Calculated properties

Crystal & Space group & Case & Method & Remark & Result & observed \\
\hline
B1 neodymium monosulfide & - & - & DFT (r2SCAN) & - & calculated electronic band gap 0.0 eV & band gap = 0 eV (NaCl type, a metal, no gap) \\
barium titanium tin oxide (Ba$_{2}$TiSnO$_{6}$) & Fm$\bar{3}$m & at 3 GPa & PET-OMAD-S+D3(BJ) (machine-learned potential) & - & volume 13 Å^3/atom & - \\
SeTeW & - & two-dimensional crystal, +1% biaxial strain in its plane & PBE0@PBE & doubtful & electron affinity 3.3 eV & - \\
ZrGeSi2O8 & C2 & - & DFT-PBEsol & - & CBM effective mass 0.66 mₑ & - \\
rhombohedral Sb & R-3m & -0.75% uniaxial strain along [0001] & PET-OMat-S (machine-learned potential) & - & lowest q = 0 optical phonon frequency ν$_{opt}$ (minus sign if imaginary) 113.3 1/cm & - \\
L10 NiFe & P4/mmm & +2% biaxial strain in the (001) plane, other dimensions held & DFT-PBEsol & - & lowest q = 0 optical phonon frequency ν$_{opt}$ (minus sign if imaginary) 202.1 1/cm & - \\
barium strontium zirconium oxide (BaSrZr$_{2}$O$_{6}$) & I$\bar{4}$2m & - & rigid-ion Morse (force field) & - & elastic modulus C$_{44}$ 77.80 GPa; Poisson's ratio (Voigt–Reuss–Hill average) 0.244; longitudinal wave speed c$_{L}$ in a polycrystal 7.081 km s⁻¹; polycrystalline transverse sound velocity 4.121 km s⁻¹; Debye temperature from elastic wave velocities 558.0 K & - \\
BaBiFe$_{2}$P & I4mm & - & DFT-PBEsol & - & density of states within about 0.2 eV of the Fermi energy 0.800 states/eV per atom; near-E$_{F}$ spin polarization -16.86 %; maximum site-projected spin moment 0.172 Bohr magnetons & - \\
lithium bromide (Li$_{2}$Br$_{3}$) & R$\bar{3}$c & at 8 GPa & DFT-PBEsol & - & volumetric change -18.67 % & - \\
indium gallium aluminum nitride (In$_{4}$Ga$_{3}$AlN$_{8}$) & Pm & -1% biaxial strain in the (001) plane & PET-OMAD-S (machine-learned potential) & - & energy relative to the unstrained structure 2.058 meV atom⁻¹; average in-plane stress (σ$_{xx}$ + σ$_{yy}$)/2 (tensile > 0) -2.497 GPa & - \\
strontium copper nitride (SrCuN) & P6$_{3}$/mmc & - & DFT-PBEsol & without LO-TO splitting & maximum zone-center phonon frequency (no LO-TO splitting) 277 1/cm & - \\
titanium tin sulfide (TiSnS$_{4}$) & Cm & -3% biaxial strain in the (100) plane & r2SCAN+D3(BJ) & - & calculated electronic band gap 0.2 eV & - \\